Simulation summary

According to DD-PBE0 on HSE06 geometries, an interstitial Co atom (Co_i) in monoclinic HfO2 [P2_1/c] (charge +2, spin 1/2, about Ci symmetry, nucleus: Hf with 7 O at 2.05 to 2.23 Å and 1 Co at 2.53 Å, 2.53 Å from the atom with the most spin, mean of 2 alike) (remark: hardly checked against measurements for such a metal; the isotropic part lacks core polarization) has an isotropic hyperfine coupling constant of ¹⁷⁷Hf of -0.64 MHz and a dipolar ¹⁷⁷Hf hyperfine coupling constant T (A∥ = a_iso + 2T) of 0.28 MHz.